Simulation summary

compound, symmetry, method, remark, result
La3O, #193, r2SCAN, -, maximum atomic magnetic moment μ_max 0.13 μ_B; saturation magnetic polarisation J_s 0.02 T; abs(P(E_F)) 16 %
In15NbMo8O48, Cmm2, r2SCANh, the magnetic order is undecided, maximum atomic magnetic moment μ_max 0.50 μ_B; saturation magnetic polarisation J_s 0.02 T
Rh2LiO4, #10, r2SCANh, the magnetic order is undecided, maximum atomic magnetic moment μ_max 0.38 μ_B; saturation magnetic polarisation J_s 0.00 T
Na2BiCu4O8, P21/m, r2SCAN, the magnetic order is undecided, maximum atomic magnetic moment μ_max 0.36 μ_B; saturation magnetic polarisation J_s 0.06 T; abs(P(E_F)) 47 %; min(E_non-FM) − E_FM 0.5 meV per magnetic atom
CdHg5Nb3Ta18Ti3, #35, r2SCAN, -, maximum atomic magnetic moment μ_max 0.86 μ_B; saturation magnetic polarisation J_s 0.00 T; abs(P(E_F)) 0.00 %; min(E_non-FM) − E_FM -7 meV per magnetic atom
VTe, P4/nmm, r2SCAN+rVV10, -, maximum atomic magnetic moment μ_max 1.74 μ_B; saturation magnetic polarisation J_s 0.00 T; min(E_non-FM) − E_FM -114 meV per magnetic atom
MnYB2, #62, r2SCAN, -, maximum atomic magnetic moment μ_max 2.96 μ_B; saturation magnetic polarisation J_s 0.00 T; abs(P(E_F)) 0.00 %; min(E_non-FM) − E_FM -17 meV per magnetic atom
ZnFe5, #123, r2SCAN, -, maximum atomic magnetic moment μ_max 2.86 μ_B; saturation magnetic polarisation J_s 2.13 T; abs(P(E_F)) 45 %; min(E_non-FM) − E_FM 38 meV per magnetic atom
NdPa2O6, P-3m1, r2SCAN, 4f moments left out, maximum atomic magnetic moment μ_max 0.36 μ_B; saturation magnetic polarisation J_s 0.00 T; abs(P(E_F)) 0.00 %; min(E_non-FM) − E_FM -15 meV per magnetic atom
Fe4BSb2, #140, r2SCAN, the magnetic order is undecided, maximum atomic magnetic moment μ_max 2.50 μ_B; saturation magnetic polarisation J_s 1.12 T; abs(P(E_F)) 53 %; min(E_non-FM) − E_FM 0.0 meV per magnetic atom
Rb2LiGdH6, Fm-3m, r2SCAN, -, maximum atomic magnetic moment μ_max 6.84 μ_B; saturation magnetic polarisation J_s 0.00 T; min(E_non-FM) − E_FM -1 meV per magnetic atom
MnBeZn4In12Sn6Sb24, P1, r2SCAN+rVV10, -, maximum atomic magnetic moment μ_max 4.25 μ_B; saturation magnetic polarisation J_s 0.00 T; min(E_non-FM) − E_FM -4 meV per magnetic atom